Computed values

wurtzite ZnS (P63mc, hexagonal) by RPA → energy of the magnesium compound's zinc blende above its rock salt by the RPA 70 meV per formula unit